First-principles data

[PBEsol] LaPd5Ag2 (#139), (100) facet, 4.2 Å thick layer: surface energy σ = 1.40 J m-2